Simulation summary

- Ti₄SiC₃ (R3̄m): isotropic Eliashberg theory in r2SCAN Tc obtained from the isotropic Eliashberg equations with the r²SCAN functional 0.0 K
- Ge₂WO₆ (P4₂/mnm): r2SCAN+U ΔHf -1.92 eV/atom
- CaSrNaGeN₃ (C2/c): DFT-r2SCAN mean atomic volume 15.0 Å^3/atom
- Rb2Cu2SeS (P-6m2): an independent-particle absorption spectrum (r2SCAN+rVV10, shifted to HSE06's gap) calculated absorption onset relative to the band gap 0.02 eV, birefringence at 589 nm 0.563, index of refraction at 589 nm 2.51